DFT results

According to r2SCAN, C(Al) in sapphire (Al2O3) (defect charge of -1) has an off-centre shift of carbon relative to the lattice site of 0.49 angstrom.